Calculated properties

[r2SCAN] InCuSb2 (space group No. 65): V/N = 25.1 A^3/atom
[rev-vdW-DF2] ScZrV2Bi2 (space group No. 107): V/N = 20.7 A^3/atom
[r2SCAN] MgCrO2 (space group P4/mmm) (remark: not the ground state): V/N = 9.9 A^3/atom
[optB86b-vdW] HgGeS (space group No. 156), (0001) biaxial strain, ε = +2.4%: V/N = 25.8 A^3/atom